{"compound": "cubic SnSi5N8", "space_group": "F-43m", "method": "DFT-LDA", "remark": "doubtful: it includes the strain energy of another functional's geometry", "ΔE_mix vs. Fd-3m Si3N4 and Fd-3m Sn3N4 [meV atom⁻¹]": 55.68}